First-principles data

Calculations on Si3C2Ge (I-4m2) with DFT (PBEsol) yield a lowest optical phonon frequency at Γ (imaginary shown as negative) of 113.8 cm-1.
With MACE-MPA-0 (machine-learned potential), we obtain for ZnSiS3 (Cc) a lowest optical phonon frequency at Γ (imaginary shown as negative) of 70.75 cm-1.
With PET-MAD-S 1.6 (machine-learned potential), we obtain for SnSi2CGe2 (Imm2) a lowest optical phonon frequency at Γ (imaginary shown as negative) of 115.3 cm-1.
Calculations on ScInGaN3 (P3m1) with PET-OMat-S+D3(BJ) (machine-learned potential) yield a lowest optical phonon frequency at Γ (imaginary shown as negative) of 108.7 cm-1.
Calculations on ordered InTe0.5Se0.5 (R3m) with PET-OMAD-S+D3(BJ) (machine-learned potential) yield a lowest optical phonon frequency at Γ (imaginary shown as negative) of 30.88 cm-1.
Calculations on ordered InP0.6As0.4 (R3m) with DFT (PBEsol) yield a lowest optical phonon frequency at Γ (imaginary shown as negative) of 32.68 cm-1.
With PET-MAD-S 1.6 (machine-learned potential), we obtain for VWN2 (P-6m2) a lowest optical phonon frequency at Γ (imaginary shown as negative) of 195.2 cm-1.
Calculations on ScNbC2 (R-3m) with DFT (PBE) yield a lowest optical phonon frequency at Γ (imaginary shown as negative) of 193.1 cm-1.
Calculations on GeBiSbTe4 (R3m) with DFT-LDA yield a lowest optical phonon frequency at Γ (imaginary shown as negative) of 42.06 cm-1.
Calculations on Hf2TaC3 (I4/mmm) with SevenNet-0 (machine-learned potential) yield a lowest optical phonon frequency at Γ (imaginary shown as negative) of 79.10 cm-1.
With PET-OMat-S (machine-learned potential), we obtain for ZrCuSn2 (P4/nmm) a lowest optical phonon frequency at Γ (imaginary shown as negative) of 49.97 cm-1.
With DFT (PBEsol), we obtain for Mg2PtAg (P4/mmm) a lowest optical phonon frequency at Γ (imaginary shown as negative) of 89.36 cm-1.
Calculations on Al2InGa3Sb6 (Cm) with DFT (PBEsol) yield a lowest optical phonon frequency at Γ (imaginary shown as negative) of 39.88 cm-1.
Calculations on ordered Ga0.8Al0.2Sb (R3m) with DFT (PBE) yield a lowest optical phonon frequency at Γ (imaginary shown as negative) of 31.18 cm-1.
With PET-OMat-S (machine-learned potential), we obtain for SnPtSe4 (Imma) a lowest optical phonon frequency at Γ (imaginary shown as negative) of 53.61 cm-1.
Calculations on ordered Sc0.8Al0.2N (I4/mmm) with DFT (PBEsol) yield a lowest optical phonon frequency at Γ (imaginary shown as negative) of 59.63 cm-1.
Calculations on Ti2InN3 (P-3m1) with SevenNet-0 (machine-learned potential) yield a lowest optical phonon frequency at Γ (imaginary shown as negative) of 112.9 cm-1.
With DFT (PBE), we obtain for titanium orthosilicate (TiSiO4) (Cmmm) a lowest optical phonon frequency at Γ (imaginary shown as negative) of 68.62 cm-1.
With SevenNet-l3i5 (machine-learned potential), we obtain for PtNi2Cu2Al5 (P3m1) a lowest optical phonon frequency at Γ (imaginary shown as negative) of 46.55 cm-1.
With PET-OMAD-S (machine-learned potential), we obtain for PdPtTe2 (P-3m1) a lowest optical phonon frequency at Γ (imaginary shown as negative) of 65.12 cm-1.
With DFT (PBEsol), we obtain for Ni2AsBi (P-6m2) a lowest optical phonon frequency at Γ (imaginary shown as negative) of 117.8 cm-1.
Calculations on Ba2Bi2O2Se3 (C2/m) with SevenNet-l3i5 (machine-learned potential) yield a lowest optical phonon frequency at Γ (imaginary shown as negative) of 41.51 cm-1.
With DFT (PBEsol), we obtain for YSc2InN4 (I-4m2) a lowest optical phonon frequency at Γ (imaginary shown as negative) of 139.8 cm-1.
Calculations on MnCoAlSi (F-43m) with MACE-MPA-0 (machine-learned potential) yield a lowest optical phonon frequency at Γ (imaginary shown as negative) of 214.7 cm-1.
Calculations on Ti4HgPbC2 (P-6m2) with DFT (PBEsol) yield a lowest optical phonon frequency at Γ (imaginary shown as negative) of 49.48 cm-1.
With DFT (PBE), we obtain for W2MoSi6 (C222) a lowest optical phonon frequency at Γ (imaginary shown as negative) of 152.7 cm-1.
Calculations on ZrPtS2Se2 (Pm) with PBE+D3(BJ) yield a lowest optical phonon frequency at Γ (imaginary shown as negative) of 93.20 cm-1.
Calculations on ordered InP0.2As0.4Sb0.4 (R3m) with DFT (PBE) yield a lowest optical phonon frequency at Γ (imaginary shown as negative) of 26.92 cm-1.
With PET-OMAD-S (machine-learned potential), we obtain for Ti3CN2 (Immm) a lowest optical phonon frequency at Γ (imaginary shown as negative) of 260.2 cm-1.
Calculations on CdAl2SnSb4 (Cm) with DFT (PBEsol) yield a lowest optical phonon frequency at Γ (imaginary shown as negative) of 24.87 cm-1.
Calculations on ordered CuIn0.5Al0.5O2 (C2/m) with SevenNet-0 (machine-learned potential) yield a lowest optical phonon frequency at Γ (imaginary shown as negative) of 99.43 cm-1.
With DFT (PBEsol), we obtain for ordered Ta0.5Nb0.5P (Pc) a lowest optical phonon frequency at Γ (imaginary shown as negative) of 137.3 cm-1.